First-principles data

monoclinic Cu3NbO4 (C2/c, No. 15) by r²SCAN → ρ_calc 5.53 g cm⁻³, E_compound − E_competing phases 45 meV atom⁻¹, energy of cohesion 5.19 eV atom⁻¹
tetragonal Th3SbAs3 (P4/nmm, No. 129) by r2SCAN+rVV10 → ρ_calc 9.20 g cm⁻³, E_compound − E_competing phases 39 meV atom⁻¹, energy of cohesion 5.82 eV atom⁻¹, DOS at EF 0.44 per eV per atom
Na3Zn2P3 (Imma), no spin by r²SCAN → ρ_calc 3.08 g cm⁻³, energy of cohesion 2.50 eV atom⁻¹
trigonal Zn3WO5 (P3, No. 143) by r²SCAN → ρ_calc 7.02 g cm⁻³, E_compound − E_competing phases 89 meV atom⁻¹, energy of cohesion 4.67 eV atom⁻¹, DOS at EF 0.04 per eV per atom
tetragonal GdV (P4/nmm, No. 129) by r²SCAN → ρ_calc 7.30 g cm⁻³, E_compound − E_competing phases 198 meV atom⁻¹, energy of cohesion 4.15 eV atom⁻¹, DOS at EF 0.82 per eV per atom
monoclinic LiPaUO6 (C2/m, No. 12) by r²SCAN → ρ_calc 8.48 g cm⁻³, E_compound − E_competing phases 16 meV atom⁻¹, energy of cohesion 6.73 eV atom⁻¹
tetragonal Ba2Au2Ge15 (I-4, No. 82) by r²SCAN → ρ_calc 6.04 g cm⁻³, energy of cohesion 3.79 eV atom⁻¹, DOS at EF 0.30 per eV per atom
Ag3B2 (P-3) by r²SCAN → ρ_calc 8.66 g cm⁻³, E_compound − E_competing phases 137 meV atom⁻¹, energy of cohesion 4.06 eV atom⁻¹, DOS at EF 0.20 per eV per atom
monoclinic GaGe3N5 (P2_1, No. 4) by r²SCAN → ρ_calc 5.37 g cm⁻³, E_compound − E_competing phases 69 meV atom⁻¹, energy of cohesion 4.47 eV atom⁻¹
trigonal Na2AgLuBr6 (P-31c, No. 163), spin polarization neglected by r2SCAN+rVV10 → ρ_calc 4.60 g cm⁻³, energy of cohesion 3.50 eV atom⁻¹
monoclinic Hf3TiN5 (C2/m, No. 12) by r²SCAN → ρ_calc 10.64 g cm⁻³, E_compound − E_competing phases 18 meV atom⁻¹, energy of cohesion 7.17 eV atom⁻¹, DOS at EF 0.13 per eV per atom
trigonal GdIn2O4 (P-3m1, No. 164) by r²SCAN → ρ_calc 7.16 g cm⁻³, E_compound − E_competing phases 57 meV atom⁻¹, energy of cohesion 5.26 eV atom⁻¹, DOS at EF 0.04 per eV per atom